DFT results

Ir(CH2CHCH2)3 on Ir(111)
functional: rev-vdW-DF2
remark: this method missed its lab check
adsorption energy (negative if bound): -1.36 eV
formation energy (against Ir(s), CH4(g) and H2(g)): 9.40 eV

SiH3(NiPr2) adsorbed on Ge(100)-(2×1), with one H on each dimer atom, coverage 0.78 per nm², intact
functional: ωB97M-V//r2SCAN+rVV10
remark: not checked against measurements
adsorption energy (negative if bound): -0.59 eV

atomic I adsorbed on Si-terminated MnP-type RhSi(011) (axes b < a < c)
functional: optB88-vdW//rev-vdW-DF2
remark: the same calculation in rev-vdW-DF2 missed its lab check
adsorption energy (negative if bound): -2.54 eV
formation energy (against HI(g) and H2(g)): -1.47 eV

atomic H adsorbed on chlorinated monoclinic HfO2(-111), with 2.3 terminal Cl and 6.9 bridging Cl per nm², surface coverage 0.76 /nm²
functional: r2SCAN+rVV10
remark: not checked against measurements
adsorption energy (negative if bound): -0.85 eV
adsorption energy (against half a free H2 molecule): 1.48 eV

HexSH adsorbed on bare θ-TaN(0001), ending in Ta, molecular adsorbate, areal density 1.12 nm⁻²
functional: vdW-DF2
remark: the same calculation in r2SCAN+rVV10 missed its lab check; the surface is metastable, as it has a lower form; at best metastable, as a reacted form is lower in r2SCAN+rVV10
adsorption energy (negative if bound): -1.69 eV

atomic Cl adsorbed on Pt(111), with a quarter layer of O in fcc hollows (2×2), coverage 0.94 per nm²
functional: vdW-DF2
remark: not checked against measurements
adsorption energy (negative if bound): -2.17 eV
adsorption energy (against half a free Cl2 molecule): -1.03 eV

acetone adsorbed on a free monolayer of MoS2, coverage 0.72 per nm², intact
functional: rev-vdW-DF2//r2SCAN+rVV10
remark: not checked against measurements
adsorption energy (negative if bound): -0.33 eV

MoOCl4 adsorbed on an amorphous SiO2 surface with 2.1 –OTMS and 2.1 OH per nm², molecular adsorbate, areal density 0.69 nm⁻²
functional: HSE06-D3//r2SCAN+rVV10
remark: not checked against measurements; one small patch, and a learned potential made the glass; the surface is metastable, as it has a lower form
adsorption energy (negative if bound): -0.78 eV

CH2CHCHCCH2 on Mo(111)
functional: optB88-vdW//rev-vdW-DF2
remark: the same calculation in rev-vdW-DF2 missed its lab check
adsorption energy (negative if bound): -3.50 eV
formation energy (against CH4(g) and H2(g)): 3.60 eV

EtSH adsorbed on TiN(111), with a full layer of O in the places of the next N, coverage 1.08 per nm², intact
functional: r2SCAN+rVV10
remark: not checked against measurements; an idealized termination
adsorption energy (negative if bound): -0.46 eV

cyclo[CH2CH2CH2CHCH] adsorbate on tetragonal MoSi2(112) with Si termination
functional: RPBE//rev-vdW-DF2
remark: the same calculation in rev-vdW-DF2 missed its lab check
adsorption energy (negative if bound): -0.41 eV
formation energy (against CH4(g) and H2(g)): 4.96 eV

CH3C(NH)NH2 adsorbed on Co(0001)
functional: optB88-vdW//rev-vdW-DF2
remark: the same calculation in rev-vdW-DF2 missed its lab check
adsorption energy (negative if bound): -1.47 eV
formation energy (against CH4(g), NH3(g) and H2(g)): 1.29 eV

O2 on Rh(211)
functional: optB88-vdW//rev-vdW-DF2
remark: the same calculation in rev-vdW-DF2 missed its lab check; some starts fell apart, so it may be short-lived
adsorption energy (negative if bound): -2.24 eV
formation energy (against H2O(g) and H2(g)): 2.53 eV

acetic acid adsorbed on bare amorphous InGaZnO4, molecular adsorbate, areal density 0.86 nm⁻²
functional: r2SCAN+rVV10
remark: not checked against measurements; one small patch, and a learned potential made the glass; at best metastable, as a reacted form is lower in r2SCAN+rVV10
adsorption energy (negative if bound): -1.77 eV

RuO4 adsorbed at the a-Si3N4 surface with 4.3 nm⁻² NH2 and 4.3 nm⁻² NH, molecular adsorbate, areal density 0.86 nm⁻²
functional: HSE06-D3//r2SCAN+rVV10
remark: not checked against measurements; one small patch, and a learned potential made the glass; the surface is metastable, as it has a lower form; a bond of the surface opens
adsorption energy (negative if bound): -1.80 eV

GaEt3 adsorbed on Si0.5Ge0.5(100), with OH on each dimer's Si and H on its Ge, on alternate sides of the row, molecular adsorbate, areal density 0.82 nm⁻²
functional: ωB97M-V//r2SCAN+rVV10
remark: not checked against measurements; one random arrangement of the alloy
adsorption energy (negative if bound): -1.15 eV